First-principles data

Calculations on the (10-10) surface of wurtzite InP (space group P63mc) (7.3 Å film) with DFT-PBE yield a surface energy γ of 0.5 J m⁻². As measured, InP (F-43m) has a surface energy of 0.86 J/m² (single crystal, (110) face, indentation bend fracture).
With DFT-PBE, we obtain for Au substituting for Pd (Au_{Pd}) in Pt3PdSi4 (space group Pm) (site fraction 1/4) a N(E) within ~0.4 eV of EF of 0.281 states/eV per atom.
With DFT (LDA), we obtain for TiNbSi4 (space group Amm2) a N(E) within ~0.2 eV of EF of 0.418 states/eV per atom.
With DFT-PBEsol, we obtain for the (11-20) facet of CoNi (space group P-6m2) (6.1 Å thick layer) a surface energy γ of 2.9 J m⁻².
Calculations on the (11-20) facet of Ga2BSbAs2 (space group P3m1) (5.8 Å thick layer) with HSEsol yield an ionization energy of 5.4 eV.
Calculations on Ta2WSi6 (space group C222) with DFT (r2SCAN) yield a N(E) within ~0.2 eV of EF of 0.264 states/eV per atom.
With DFT-PBEsol, we obtain for Al6AsP2Sb3 (space group P31m) (remark: doubtful: the gap is so narrow that the bands may be inverted) a hole effective mass (harmonic mean over directions) of 0.257 m_e.
With DFT (r2SCAN), we obtain for KNaLi6Pb2O8 (space group P1) (remark: doubtful) a hole effective mass (harmonic mean over directions) of 4.273 m_e.
With DFT-PBE, we obtain for Zn substituting for Rh in IrRhAl4 (space group I4/mmm) (1 in 4) a unit-cell parameter a of 6.106 Å, a c lattice constant of 5.533 Å, a mean distance between the dopant and its 10 nearest neighbours of 2.660 Å and a change in cell volume per atom of -0.015 %.
With DFT-PBEsol, we obtain for Se substituting for Cl (Se_{Cl}) in muriate of potash (KCl) (space group Immm) (doped at 1 in 16, biaxially strained by -1% in the (110) plane) a net spin magnetization integrated over the cell of 1 μ_B and a largest local magnetic moment (spin contribution) of 0.687 μ_B.
With DFT-PBE, we obtain for CuSi2P3 (space group P3m1) a unit-cell parameter a of 3.742 Å and a c lattice constant of 9.067 Å.
With PET-MAD-S 1.6 (machine-learned potential), we obtain for Al5As3Sb2 (space group Cm) a bulk modulus B of 60 GPa.
Calculations on a neutral missing Nb atom (v_{Nb}) in NbWB4 (space group P-6m2) (48-site supercell, all Δμ = 0 relative to the elemental phases) with PET-MAD-S 1.6 (machine-learned potential) yield a formation energy E_f of 4.5 eV.
With PET-OMat-S (machine-learned potential), we obtain for Al substituting for Si (site 1 of 2) in SnSi2Ge3 (space group Pmn21) (1 in 8) a substitution energy of 0.0 eV.
With DFT (LDA), we obtain for the (001) surface of ZrTa2C3 (space group I4/mmm) (20.3 Å film) (remark: doubtful: it includes the strain energy of another functional's geometry) a surface energy γ of 2.1 J m⁻².
Calculations on Ge3SiO8 (space group C2) with DFT (r2SCAN) yield a unit-cell parameter a of 7.050 Å, a b lattice parameter of 7.043 Å and a c lattice constant of 7.022 Å.